First-principles data

HSE06 on r2SCAN geometries gives 3C-SiC (F-43m) with Ge on 3.12% of the C sites (1.5×10²¹ cm⁻³) (periodic array of neutral dopants, at the undoped r2SCAN lattice, no spin-orbit coupling) (remark: not checked against measurements) a number of free carriers per dopant in the host's bands of 0.00, a calculated band gap of the undoped host of 2.223 eV and a calculated gap between the doped cell's filled and empty bands (at the sampled k-points) of 1.487 eV. scalar-relativistic r2SCAN gives the isolated neutral Al–Pt diatomic system (spin treatment: unrestricted, state: lowest found) an expectation value of S² (2 Å apart) of 0.77. r2SCAN predicts that an O atom (bonded to 1 In and 2 Ga; 3.16 Å from the defect) at an O vacancy holding two H (charge 0; as two H on metals; the missing O was bonded to 2 In and 2 Ga; nearest metals Ga at 1.7 Å, Ga at 2.2 Å, In at 2.4 Å, In at 2.4 Å and Zn at 3.6 Å) in amorphous In-Ga-Zn oxide (In:Ga:Zn = 4:2:3) (remark: such values missed their lab check; a learned potential made the glass) has a quadrupole coupling C_Q of ¹⁷O of 5.99 MHz and a field-gradient asymmetry η of 0.19. PBEsol ΔSCF on r2SCAN+rVV10 geometries gives a surface Sn atom (bonded to 5 O, and to Cl of the adsorbate; 1.3 Å below the adsorbate-free surface's top heavy atom; one of 2 alike) beside the adsorbed product of the step MoO2Cl2 → MoO2Cl* + Cl* on clean rutile SnO2(110) surface (at a coverage of 0.78/nm²) (remark: its lab check passed, but had no case like this; its calibration, in a metal, may not carry over; the product may have lower forms) a core-level Sn 3d5/2 binding energy (from the vacuum level of the adsorbate-free surface, calibrated to one measured line) of 492.81 eV. rev-vdW-DF2 predicts that Al(CH3CH(CH2)CH3)2F* decomposition to Al(CH3CH(CH2)CH3)2* + F* on the Al termination of Al3Ta(110) (remark: this method missed its lab check; the top lies below the separated reactants or products) has an activation barrier from the adsorbed reactant of 0.65 eV and an energy of the transition state relative to the gas-phase reactant of -1.28 eV. HISS predicts that one added water molecule (whole or as two hydroxyls) in amorphous In-Zn oxide (In:Zn = 2:1) (at a site beside a void where it rests at charge 0 as two hydroxyls, with O bonded to Zn at 1.94 Å, In at 2.18 Å, Zn at 2.23 Å, and O bonded to Zn at 2.20 Å, In at 2.20 Å, In at 2.21 Å, Fermi level at the conduction band minimum, against water vapour) (remark: a learned potential made the glass; not checked against measurements, and a related check on crystals missed; without dispersion; one site in one model) has a formation energy (charge 0) of -0.64 eV. r2SCAN gives fluorine displaced off-center from the molybdenum lattice site in moly disilicide [I4/mmm] (remark: not checked against measurements) a formation energy relative to that of F's most stable site (extreme Mo-rich limit, where a native defect costs no energy) of 5.07 eV, a formation energy relative to that of F's most stable site (extreme Si-rich limit, where a native defect costs no energy) of 0.00 eV and a formation energy relative to that of F's most stable site (chemical potentials midway between their two extremes) of 0.64 eV. HSE06//r2SCAN+rVV10 predicts that a rearranged form of amorphous HfO2 with F, after replacing 5.0 O per nm² by 2 F each (1.20 nm² cell) (remark: a rebuilt layer, which a real surface needn't reach; one patch of a glass that a learned potential made) has a shift of the vacuum level from the unmodified surface (against the potential deep in the slab) of 0.82 eV. r2SCAN ΔSCF on r2SCAN+rVV10 geometries gives a C atom (bonded to 3 H and C; one of 4 alike) of intact adsorbed SiH3(NiPr2) on clean (100) surface of TiN (at a coverage of 0.86/nm²) (remark: not checked against measurements) an initial-state part of the C 1s shift (relative to C bonded to 3 H and C in gaseous SiH3(NiPr2), after adding the adsorbate-free surface's work function) of -0.02 eV. PBEsol gives V_Ta–V_Si complex in ditantalum silicide [I4/mcm] (remark: the same calculation in r2SCAN missed its lab check on diffusion in compounds) a migration barrier (in the basal plane) of 1.31 eV, an activation energy of diffusion, formation plus migration (in the basal plane, stoichiometric crystal at 300 °C) of 6.52 eV, a migration barrier (along c) of 0.66 eV and an activation energy of diffusion, formation plus migration (along c, stoichiometric crystal at 300 °C) of 5.86 eV. scalar-relativistic ωB97M-V predicts that an isolated pair of neutral F and K atoms (lowest electronic state found, spin-unrestricted) (remark: unlike r2SCAN's) has a net number of unpaired spins (0.125 Å apart) of 2, a net number of unpaired spins (0.15 Å apart) of 2, a net number of unpaired spins (0.2 Å apart) of 2, a net number of unpaired spins (0.25 Å apart) of 2, a net number of unpaired spins (0.3 Å apart) of 2 and a net number of unpaired spins (0.35 Å apart) of 2. LAK with a full core hole on r2SCAN geometries predicts that an O atom (neighbours Zn at 1.87 Å (which has 4 O), Zn at 1.87 Å (3 O), In at 2.05 Å (5 O); 2.54 Å from the defect) at an O vacancy (charge +2; the missing O was bonded to 1 In, 1 Ga and 1 Zn; nearest metals In at 2.1 Å, Zn at 2.2 Å, Ga at 2.4 Å, Zn at 2.9 Å and Zn at 3.0 Å) in amorphous InGaZnO4 (1 eV broadening, energy scale calibrated to ZnO's measured peak) (remark: such values missed their lab check; a learned potential made the glass) has an onset of the O K-edge absorption (where the cross-section reaches 0.25 Mb) of 531.41 eV, a centroid of the O K-edge absorption (over 528 to 548 eV) of 538.66 eV, a peak energy of the O K-edge absorption (1st of 2 peaks) of 535.3 eV and a peak energy of the O K-edge absorption (2nd of 2 peaks) of 539.7 eV. r2SCAN+rVV10 gives the reaction O-H* + HfCl4 → O-HfCl3* + HCl at a full inhibitor layer of bis(dimethylamino)dimethylsilane (bound by SiMe2(NMe2)2 + H* → SiC4H12N* + C2H7N; 1.4 per nm²) on Cu2O(100) with 5.6 bridging OH per nm² (a model of copper's native oxide) (1.43 nm² cell) a reacting H-Cl distance at the transition state of 1.36 Å, a reacting Hf-O distance at the transition state (shorter of two) of 1.99 Å, a reacting Hf-O distance at the transition state (longer of two) of 2.29 Å, a reacting O-H distance at the transition state of 1.69 Å and a reacting Hf-Cl distance at the transition state of 2.76 Å. r2SCAN-D4//ωB97X-D3(BJ) predicts that the gas-phase dissociative ionization e⁻ + SiCl2(OMe) → SiCl2 + OCH3⁺ (rearranged) + 2 e⁻ (remark: not checked against measurements) has a thermochemical threshold energy at 0 K of 10.55 eV. rev-vdW-DF2 predicts that Al(iPr-amd)(C2H5) on the Al/Co-terminated CoAl(110) surface (iPr-amd: N,N'-diisopropylacetamidinate) (remark: this method missed its lab check) has a formation energy (against Al(s), CH4(g), NH3(g) and H2(g)) of 5.02 eV. binary-encounter-Bethe (BEB) theory on Hartree-Fock orbitals with an ωB97M-V threshold gives gaseous Mg(OMe) (name: methoxomagnesium) (remark: not checked against measurements) a peak total electron-impact ionization cross section of 7.70 Å² and an electron energy at the peak of the ionization cross section of 64 eV. r2SCAN on HSE06 geometries predicts that the Cu-C pair (Cu_{i}–C_{Si}) in low quartz (silicon(IV) oxide) (charge +2, spin 1/2, about C1 symmetry, nucleus: Si with 4 O at 1.59 to 1.68 Å and 1 Cu at 2.61 Å, 2.61 Å from the atom with the most spin) (remark: the isotropic part lacks core polarization) has an isotropic ²⁹Si hyperfine coupling a of 10.5 MHz and an axial ²⁹Si hyperfine coupling b (A∥ = a + 2b) of -0.65 MHz. ωB97M(2)//PBE0-D3(BJ) predicts that the gas-phase reaction SiMe3(NH2) → SiMe2(NH2) + Me has a bond dissociation enthalpy at 298 K of 388.5 kJ/mol. r2SCAN+rVV10 gives polar orthorhombic (Pca21) ZrO2 with Sc on 6.25% of the cation sites and compensating vacancies on 1.56% of the O sites ((111) thin film, in-plane biaxial strain +1%, one Zr30Sc2O63 quasirandom supercell, homogeneous ferroelectric switching with the path passing through the tetragonal polymorph) a volume per cation site (at the transition state) of 34.14 Å³ and a calculated band gap (at the transition state) of 4.2 eV. harmonic transition-state theory on rev-vdW-DF2 predicts that loss of the CH2C(CH)CH2 ligand from Ru(CH2C(CH)CH2)* to the Ru(0001) surface, leaving Ru* (remark: this method missed its lab check on barriers) has a log10 of the forward rate constant in s⁻¹ (200 °C) of 5.8, a log10 of the forward rate constant in s⁻¹ (300 °C) of 7.1, a log10 of the forward rate constant in s⁻¹ (400 °C) of 8.0 and a log10 of the backward rate constant in s⁻¹ (300 °C, per site at unit coverages) of 8.9. PBE0-D3(BJ)/SMD//B3LYP-D4 predicts that HF2⁻-induced rupture of the Si–C bond of Si(OH)3-CH2SiH3 (a molecular model of SiC or SiCO) in aqueous media (2 additional explicit water molecules, 1 M etchant, associative mechanism) (remark: this method missed its lab check) has a Gibbs energy of the reactant complex relative to the separated reactants (25 °C) of 3.5 kJ/mol, a Gibbs energy of the first transition state relative to the separated reactants (Si-F forms, 25 °C) of 59.1 kJ/mol, a Gibbs energy of the intermediate relative to the separated reactants (adduct, 25 °C) of 38.0 kJ/mol, a Gibbs energy of the second transition state relative to the separated reactants (Si-C breaks and H transfer, 25 °C) of 145.5 kJ/mol and a Gibbs energy of the product complex relative to the separated reactants (25 °C) of -77.6 kJ/mol. HSE06 gives an added N atom (bonded to 3 Si at 1.78 to 1.79 Å; 4.0 Å into the 4H-SiC from the interface at the Si face (0001) of 4H-SiC) at a C vacancy with 3 N in place of 3 Si beside it (charge +2; spin moment 1 μB; 3.7 Å into the 4H-SiC from the interface at the Si face (0001) of 4H-SiC) in a stack of SiO2/4H-SiC (polar faces) (remark: one small model of the interface; includes a wider rearrangement of the stack; atoms move off their sites) an intrinsic-atomic-orbital (IAO) charge of N (ground state) of -1.01 e. HSE06 on r2SCAN geometries gives an O atom (bonded to 3 In; 3.10 Å from the defect) at an O vacancy (charge +2; the missing O was bonded to 2 In and 1 Zn; nearest metals In at 2.5 Å, In at 2.5 Å, Zn at 2.6 Å, Ga at 2.7 Å and Ga at 3.4 Å) in amorphous mixed oxide of indium, gallium and zinc in the atomic proportions 2:1:1 (remark: such values missed their lab check; a learned potential made the glass) a quadrupole coupling C_Q of ¹⁷O of 4.91 MHz. RPBE-D3//r2SCAN+rVV10 gives InCl3 adsorbed on bare anatase TiO2(101) (coverage 0.86 per nm², intact) (remark: not checked against measurements; counts from the monomer, though the vapour can be largely dimers) an adsorption energy (negative if bound) of -1.75 eV.